Computed values

When InGa2AlP4 (space group P-42m) is calculated with PBEsol, the volume is 21.4 Å^3/atom.
When CuLi5O4 (space group C2/m) is calculated with evGW@r²SCAN, the strong-absorption onset (α = 10 μm⁻¹) is 5.063 eV, the 589 nm reflectivity is 8.713 %, the real part of the complex refractive index at 589 nm is 1.838, the absorption index k at 589 nm is 0.000, the real part of the complex refractive index at 193 nm is 1.528 and the absorption index k at 193 nm is 0.483.
We ran HISS on the (1 1 0) surface plane of Al5AgCo4 (space group P4/mmm) (8.0 Å thick) (remark: doubtful: it includes the strain energy of another functional's geometry) and found that its E_surf is 2.27 J/m^2.
We ran optB88-vdW on the (0 0 1) surface plane of Cu2Au3 (space group C2/m) (13.4 Å thick) and found that its work function Φ is 5.20 eV.
We ran r2SCAN on a thin (100)-oriented layer of Sn4CoMn (around 10 angstroms thick, outermost tin swapped out for lead) and found that its near-Fermi-level density of states (DOS, window half-width ≈ 0.2 eV) is 0.595 states/eV per atom, its spin polarization near the Fermi level is -34.08 % and its max. atomic spin moment ms is 3.917 μ_B.
We ran PBEsol on the point defect S_O in NiO (space group R-3m) (substituted fraction x = 1/14) and found that its a-axis length is 2.953 Å, its c is 7.167 Å, its ⟨d⟩ from the doped site to its 6 NNs is 2.170 Å and its volume change per atom is 3.182 %.
We ran PBEsol+SOC on FeWBaP2 (space group I-4m2) and found that its net spin moment is 0.42 μ_B/atom.
We ran DD-r²SCANH on WMg3N4 (space group Pmn21) and found that its computed maximum gap around the Fermi energy is 5.696 eV and its computed highest occupied to lowest unoccupied eigenvalue gap is 5.696 eV.
We ran HSE06 on the (0 1 0) surface plane of HfScGe4 (space group Amm2) (7.6 Å thick) and found that its near-Fermi-level density of states (DOS, window half-width ≈ 0.2 eV) is 0.517 states/eV per atom.
We ran r2SCAN on a neutral Ag-on-Sn antisite (site 1 of 2) in Ag2Sn3Se8 (space group C2/m) (26-atom cell, from the pure elements) (remark: doubtful: it includes the strain energy of another functional's geometry) and found that its formation enthalpy is 0.85 eV.
We ran PBEsol on the (10-10) surface plane of InCuGd (space group P-62m) (6.4 Å thick) and found that its net spin moment is 2.44 μ_B/atom.
We ran PBEsol on the neutral point defect V_Ga (site 1 of 4) in Ga9AgY2 (space group P4/mmm) (supercell of 24 atoms) and found that its average displacement of first-nearest-neighbor atoms away from the defect site is -0.083 Å and its largest host-atom relaxation distance is 0.402 Å.
When SnPd5P (space group P4/mmm) is calculated with r²SCAN+SOC, the near-Fermi-level density of states (DOS, window half-width ≈ 0.4 eV) is 0.393 states/eV per atom.
We ran r2SCAN on TaAlO4 (space group P2/c) and found that its mean nearest-neighbour (NN) distance of aluminum for a coordination number of 8 is 2.177 Å.
When the neutral point defect V_S (next to 2 Pd and 1 S) in PdPtS4 (space group P21/c) (supercell of 24 atoms) is calculated with revPBE0, the computed highest occupied to lowest unoccupied eigenvalue gap is 1.331 eV.
When Mg4SeSTe2 (space group I-4) is calculated with HSE06, the bulk modulus is 45 GPa.